Simulation summary

infinite-layer nickelate GdNiO2, at 12 GPa; PBEsol+U; net moment: 1.72 μB per atom